| Crystal | Space group | Theory | Lowest zone-centre optic phonon wavenumber calculated with PBEsol (negative when imaginary) [cm^-1] | ω$_{max}$(Γ) (PBEsol, no NAC) [cm^-1] | min ω$_{ph}$(q) over cell-doubling q (PBEsol, < 0 if imaginary) [cm^-1] | Most negative phonon frequency (PBEsol, 0 if no imaginary modes) [cm^-1] | Maximum lattice vibrational frequency at the PBEsol level [cm^-1] |
|---|---|---|---|---|---|---|---|
| K$_2$TiBr$_6$ (potassium titanium bromide) | Fm$\bar{3}$m | PBEsol, harmonic | -25 | 249 | -24 | -25 | 303 |